First-principles data

## CH$_3$ adsorbate on the CoAl(110) slab with mixed Al–Co termination and a pre-existing adlayer of 6.6 Al(CH$_3$) units per nm², periodic surface cell of 0.91 square nanometres
rev-vdW-DF2 results
remark: the layer rearranges into a higher form than its reference, and a lower one may exist
shortest interfacial C–Co bond, adsorbate C to surface Co: 2.05 Å
maximum C-H bond length within the adsorbate: 1.11 Å